Calculated properties

| Formula | System | Theory | Workfunction [eV] |
|---|---|---|---|
| low-temperature Al₁₁Mn₄ | (1-20) face | r²SCAN | 4.22 |